Compound & Case & Method & Remark & Result \\
\hline
gaseous InF3(py) & name: trifluoro(pyridine)indium & G0W0@ωB97X-D3(BJ)//ωB97X-D3(BJ) & not checked against measurements & binding energy of occupied level 20 counted down from the HOMO, degenerate levels counted once 30.9 eV; binding energy of occupied level 21 counted down from the HOMO, degenerate levels counted once 34.2 eV \\
gaseous InMe3(py) & name: trimethyl(pyridine)indium & G0W0@ωB97X-D3(BJ)//ωB97X-D3(BJ) & not checked against measurements & binding energy of occupied level 20 counted down from the HOMO, degenerate levels counted once 25.0 eV; binding energy of occupied level 21 counted down from the HOMO, degenerate levels counted once 26.0 eV; binding energy of occupied level 22 counted down from the HOMO, degenerate levels counted once 29.9 eV \\